| compound | space group | case | method | remark | result |
|---|---|---|---|---|---|
| β-silicon nitride | P6₃/m, #176 | boron-for-silicon substitution paired with a hafnium-for-silicon substitution, charge -1, C1 but nearly Cs symmetry, local vibrational mode: the 2nd highest of 3, in a phonon gap | DFT (r2SCAN) | its lab check passed, but had no case like this | harm. freq. 815 cm^-1; harmonic wavenumber ν̃ after ¹¹B → ¹⁰B isotope substitution of the defect boron atom 823 cm^-1 |
| Pca2₁ Hf₀.₇₅Zr₀.₂₅O₂ with an uncompensated oxygen-vacancy concentration of 1.56% of the O sublattice | - | zero stress, single Hf₂₄Zr₈O₆₃ SQS, lowest-energy unconstrained switching path found, 32 f.u. reversed | HSE06 on r2SCAN+rVV10 geometries | - | calculated electronic band gap (at the transition state) 2.63 eV |
| solid Hf(C8H14NO2)2(OiPr)2 (C8H14NO2 has SMILES CCN(CC)C(=O)C=C(C)[O-]) | - | molecular crystal, space group P21/c, 4 formula units per primitive cell, hypothetical packing copied from the Zr analogue | rev-vdW-DF2 | this method missed its lab check on differences between like compounds; this functional's sublimation energies depend on the pseudopotentials | ΔE_sub (static, no vibrations) 181.0 kJ mol⁻¹; heat of sublimation at 298 K (approximated as static energy − 2RT) 176.0 kJ mol⁻¹; crystal dissociation energy into unrelaxed monomers 196.5 kJ mol⁻¹; ΔE_intra (crystal conformation → relaxed gas-phase conformation) -15.5 kJ mol⁻¹ |
| D022 Al3V | I4/mmm | D022 structure | r2SCAN + Boltzmann transport | this method missed its lab check | phonon-limited electrical resistivity along a at 373 K 44.6 μΩ·cm; ρph along the c axis at 373 K 29.6 μΩ·cm; average electrical resistivity over crystal directions at 373 K, phonon scattering only 38.2 μΩ·cm |